DFT-LDA run on Mg2CdPbO4 in No. 99 (remark: doubtful: it includes the strain energy of another functional's geometry) finished: enthalpy of formation = -1.76 eV per atom
rSCAN run on BaLu2Hf in No. 187 (remark: doubtful: it includes the strain energy of another functional's geometry) finished: enthalpy of formation = 0.29 eV per atom
PET-OMat-S (machine-learned potential) run on Ni4AgPdSn2 in No. 160 finished: enthalpy of formation = -0.05 eV per atom
PBE+U run on LaCo2F8 in No. 121 finished: enthalpy of formation = -3.03 eV per atom
r2SCAN meta-GGA run on LiLaV2O7 in No. 119 finished: enthalpy of formation = -2.87 eV per atom
DFT (PBE) run on ordered Cd0.25Hg0.75S0.75Te0.25 in No. 25 (remark: doubtful: it includes the strain energy of another functional's geometry) finished: enthalpy of formation = -0.08 eV per atom
DFT (PBEsol) run on PbGe7 in No. 156 finished: enthalpy of formation = 0.13 eV per atom
r2SCAN meta-GGA run on Ga4NPAs2 in No. 40 (remark: doubtful: it includes the strain energy of another functional's geometry) finished: enthalpy of formation = -0.40 eV per atom